Calculated properties

With RPBE//rev-vdW-DF2, we obtain for H loss from adsorbed SiH₃CH₃ to give SiH₂CH₃* and H* on the Ni/Si termination of NiSi(111) after preadsorption of 6.9 Cl atoms nm⁻² (surface cell area 1.16 nm²) (remark: the saddle has no imaginary mode on a rigid slab; the surface itself rearranges; it binds differently on the clean surface) an energy of the transition state less that on the clean surface, both relative to the gas of 0.51 eV. With r²SCAN with a full core hole, we obtain for an O atom (neighbours Ga at 1.86 Å (which has 4 O), Ga at 1.86 Å (4 O), Ga at 1.95 Å (5 O)) in amorphous GaZnO_x (Ga/Zn = 5/1) (defect-free, quenched sample 4, rearranged to a lower-energy structure, broadened by 1 eV, energy axis aligned to the experimental ZnO peak) (remark: such values missed their lab check; a learned potential made the glass) an onset of the O K-edge absorption (where the cross-section reaches 0.25 Mb) of 532.78 eV, a centroid of the O K-edge absorption (over 528 to 548 eV) of 538.88 eV, a peak energy of the O K-edge absorption (1st of 4 peaks) of 534.2 eV, a peak energy of the O K-edge absorption (2nd of 4 peaks) of 537.3 eV, a peak energy of the O K-edge absorption (3rd of 4 peaks) of 538.8 eV and a peak energy of the O K-edge absorption (4th of 4 peaks) of 545.7 eV. With r²SCAN+rVV10//rev-vdW-DF2, we obtain for the reaction Ru(CO)4* → Ru(CO)3* + CO* on Ru/Si-terminated CsCl-type RuSi(110) precovered with 3.1 N(CH3)2 per nm² (0.97 nm² cell) (remark: the same calculation in rev-vdW-DF2 missed its lab check on clean surfaces' barriers; the surface itself rearranges) an activation barrier from the adsorbed reactant of 0.91 eV and an energy of the transition state relative to the gas-phase reactant of -2.90 eV. With DFT (r2SCAN), we obtain for the Ag_Al substitution at the CSL Σ5 (310)[001] symmetric tilt boundary in θ CuAl₂ (site of lowest segregation energy, one solute atom per 0.91 nm²) a shortest Ag-Al distance from the solute of 2.65 Å, a shortest Ag-Cu distance from the solute of 2.95 Å, a Bader charge of the Ag solute of -0.71 e and a Voronoi volume of the Ag solute of 17.4 Å³. Calculations on the •C≡Si3 defect near the interface of SiO₂ on polar-face 4H-SiC in model 4 (4H-SiC(0001̄) C-face/SiO₂, interface no. 2, 0.9 Å on the semiconductor side) with HISS (remark: one site in one model; one charge is only metastable; the same calculation in HSE06 failed its lab check) yield a transition level above valence band of 4H-SiC (+1/0) of -0.18 eV. Calculations on gas-phase Pt(acac)2 + CH₃ -> Pt(CH₃C(O)CHC(CH₂)O)(acac) + CH₄ (acac: acetylacetonate) with PW6B95-D3(BJ)//ωB97X-D3(BJ) (remark: the same calculation in ωB97M-V missed its lab check on transition metals' reaction enthalpies) yield a reaction enthalpy at 298 K of -52.6 kJ/mol. Calculations on hexagonal ZnO (P63mc) in which Ce substitutes for 2.08% of the Zn (dopant concentration 8.8×10²⁰ cm⁻³) (periodic array of neutral dopants, undoped r2SCAN lattice, site symmetry m, no SOC) with DFT (r2SCAN) (remark: the same calculation in HSE06 missed its lab check; another form is close in energy, and other methods may prefer it; the relaxation didn't fully converge) yield a rise of the absorption edge (undoped host with as many electrons in rigid bands) of 1.176 eV, an optical effective mass (undoped host with as many electrons in rigid bands) of 0.437 m_e and a unscreened plasma energy (undoped host with as many electrons in rigid bands) of 1.67 eV. With r²SCAN on HSE06 geometries, we obtain for the Si_Ga–Li_Ga center in monoclinic gallium sesquioxide (charge +1, spin 1, on the Ga site with 4 O at a mean 1.84 Å and the Ga site with 4 O at a mean 1.84 Å, about C1 symmetry, nucleus: Ga with 6 O at 1.91 to 2.09 Å, 2.0 Å from the atom with the most spin) (remark: the sign means little, as η is near 1) a quadrupole coupling eQVzz/h of ⁶⁹Ga of -17.3 MHz. Calculations on the reaction ZrH* + 3 F* → Zr vacancy + ZrHF3(g) at a top Zr atom (originally bonded to 6 F) on ZrF₄ (amorphous) (1.39 nm² surface cell) with ωB97M-V//r²SCAN+rVV10 (remark: not checked against measurements; one site of one small amorphous model) yield a desorption energy of the etch product of 3.06 eV. Calculations on a free-standing ZrO₂ slab (parent phase: polar orthorhombic Pca21, orientation: (001), cation layers: 6) (P ∥ c, 1×2 supercell of area 53 Å², 2 OH⁻/H⁺ adsorbate pairs on the +/− polar faces, 2 Y on Zr sites plus 1 V_O, dopants in the first cation layer at the + face) with PBEsol on r²SCAN+rVV10 geometries (remark: not checked against measurements; includes a lasting rearrangement of the host) yield a solution energy (taking up bixbyite Y2O3 and giving off monoclinic ZrO2) of -0.209 eV per Y. Calculations on the Os_In defect in c-diindium trioxide (indium site having 6 oxygen neighbours, mean distance 2.18 Å, excess of spin-up over spin-down worth 3 μB at charge +2 and 2 μB at charge +1) with hybrid DFT (HSE06) (remark: such energies were too low in their lab check) yield a vertical photoionization energy (electron release from charge +1) of 1.24 eV. With HSE06 on r²SCAN geometries, we obtain for the 36 Zn atoms in amorphous InZnO_x (In/Zn = 1/1) (defect-free, melt-quenched sample 6) (remark: such values missed their lab check; a learned potential made the glass) a mean size of the quadrupole coupling C_Q of ⁶⁷Zn (over all) of 22.8 MHz, a mean size of the quadrupole coupling C_Q of ⁶⁷Zn (over the 30 bonded to 4 O) of 23.7 MHz and a mean size of the quadrupole coupling C_Q of ⁶⁷Zn (over the 5 bonded to 5 O) of 19.9 MHz. With DD-RSH-CAM, we obtain for the Mnᵢ defect in tetraboron carbide (B₄C) (Cm) (remark: a lower state may be missing; a charge may not be stable; this method missed its lab check) a lowest stable charge of -2 e. Calculations on the B_Ga–As_N center in wurtzite gallium mononitride (charge +2, atom: N with 1 B at 1.55 Å, 1 As at 2.10 Å and 2 Ga at 2.11 to 2.12 Å, 1.6 Å from the defect) with r²SCAN ΔSCF (remark: such values missed their lab check) yield a core-level N 1s binding-energy shift (relative to the perfect crystal) of 1.73 eV, an initial-state part of the N 1s shift (relative to the perfect crystal) of 2.15 eV and a final-state (screening) part of the N 1s shift (relative to the perfect crystal) of -0.42 eV. With PBEsol + harmonic transition-state theory on rescaled r²SCAN geometries and vibrations, we obtain for interstitial argon (Arᵢ) diffusion in IrAl (Pm3̄m) (argon pressure of 1 bar, dilute limit assumed, ignoring compound formation) (remark: not checked against measurements; the real crystal is probably full of vacancies, unlike this ideal one; the small cell strains the interstitial, raising its energy; the small cell strains the saddle, raising its energy) a log10 of the permeability in atoms/(m s) (100 °C) of -179.7, a log10 of the permeability in atoms/(m s) (400 °C) of -92.7 and a log10 of the permeability in atoms/(m s) (800 °C) of -52.4. With DFT (r2SCAN), we obtain for the Te_Ge defect in diamond-cubic germanium (defect charge +1, spin magnetic moment 1 μ_B) (remark: sensitive to a small gap between the defect's levels) an on-site force constant of Te (softest direction) of 7.3 eV/Å², an on-site force constant of Te (intermediate direction) of 7.3 eV/Å² and an on-site force constant of Te (stiffest direction) of 7.6 eV/Å². Calculations on the reaction GaCH3(g) + H* → GaH(CH3)* (insertion in a surface bond) at a surface N atom on H-passivated AlN(0001̄) (θ_H = 0.75 ML, cell area 1.00 nm²) with transition-state theory on rev-vdW-DF2//r²SCAN+rVV10 (remark: not checked against measurements) yield a log10 of the rate of crossing the barrier in s⁻¹ (from the gas at 1 Torr, per free site, 1100 °C) of 2.6, a log10 of the rate of crossing the barrier in s⁻¹ (from the gas at 1 Torr, per free site, 1350 °C) of 2.7, a log10 of the rate of crossing the barrier in s⁻¹ (from the gas at 1 Torr, per free site, 1600 °C) of 2.7, a log10 of the rate constant of crossing the barrier in s⁻¹ (from the adsorbed state, 1100 °C) of 9.6, a log10 of the rate constant of crossing the barrier in s⁻¹ (from the adsorbed state, 1350 °C) of 10.2 and a log10 of the rate constant of crossing the barrier in s⁻¹ (from the adsorbed state, 1600 °C) of 10.6. With DFT-PBEsol, we obtain for the step along [1-11] on the (110) surface of WSi2 (C11b structure, unreconstructed, one layer high, from the vicinal (4 3 -1) surface with terraces 13.7 Å wide, lowest-energy edge termination in PBEsol at midway chemical potentials, whose least coordinated atom is Si with 5 neighbours, stoichiometric, for the W atom with 9 neighbours within 3.13 Å) an outward displacement from the bulk site (normal to the vicinal surface) of -0.01 Å, a mean change in its bond lengths from the bulk of 0.0 % and a centre of its occupied d states (relative to the Fermi level) of -2.63 eV. With LAK on r²SCAN geometries, we obtain for an O atom (bonded to 2 In and 2 Zn; 3.06 Å from the defect) at an O vacancy (charge +2; the missing O was bonded to 2 In and 1 Zn; nearest metals Zn at 2.2 Å, In at 2.6 Å, In at 2.6 Å, Zn at 2.9 Å and In at 3.1 Å) in amorphous phase of In-Ga-Zn-O with 3:1:2 cation stoichiometry (remark: such values missed their lab check; a learned potential made the glass) a quadrupole coupling C_Q of ¹⁷O of -2.10 MHz. With DFT (r2SCAN), we obtain for zirconium impurity at the CSL Σ9 (221)[11̄0] symmetric tilt boundary in fcc rhodium (solute swapped for a Rh atom 3.6 Å from the plane of the boundary, one per 0.87 nm² of boundary area) (remark: this method missed its lab check) a segregation energy from a substitutional site in bulk Rh (negative if bound) of -0.30 eV. Calculations on tantalum disilicide (TaSi₂) (P6₂22) (C40 phase, under uniaxial tensile stress along [0001]) with DFT (r2SCAN) yield a transverse strain (perpendicular to the load and to [2-1-10], at 15% tensile strain) of -2.4 %. With r²SCAN+rVV10, we obtain for the band of the Si-O stretch of OH bonded to Si (mixed with the bend of OH bonded to Si; motion of the slab's own bonds; the higher in wavenumber of 2 such; 2 modes per cell) at the reacting site before the step O-H* + Hf(MeCp)2Me(OMe) → O-Hf(MeCp)2Me* + MeOH on α-cristobalite SiO₂(101) slab bearing 4.9 single silanols (≡Si-OH) per square nanometer of surface (cell area 1.6 nm²) a mean length of the stretching bonds of 1.629 Å, a Cartesian force constant between the bond's two atoms (along the bond) of 26.5 eV/Å² and a share of the named motion in the band of 49 %. With DFT (LDA), we obtain for the perovskite modification of PbTiO₃ ((111) thin film under -2% biaxial strain, SG Cm, pseudocubic a ≤ b ≤ c) (remark: the same calculation in r2SCAN+rVV10 missed its lab check; functionals give different space groups; the cell is polar, so this may be a frozen ferroelectric's response; one mode may be slightly unstable; r2SCAN+rVV10 missed a lab check of how strain shifts anatase's soft mode) a soft-mode frequency along a of 66 cm-1, a soft-mode frequency along b of 66 cm-1, a soft-mode frequency along c of 66 cm-1, a soft-mode share of the ionic permittivity along a of 0.24, a soft-mode share of the ionic permittivity along b of 0.24 and a soft-mode share of the ionic permittivity along c of 0.79. Calculations on Cl migration by the interstitial mechanism in HfN (Fm-3m) (at rest Cl takes a site of N and pushes that atom out) with r²SCAN+rVV10 on rescaled r²SCAN geometries (remark: not checked against measurements; the small cell strains the interstitial, raising its energy; the small cell strains the saddle, raising its energy) yield a migration barrier for diffusion in three dimensions (without zero-point energy) of 2.07 eV and a migration barrier for diffusion in three dimensions (with zero-point energy from r2SCAN) of 2.06 eV.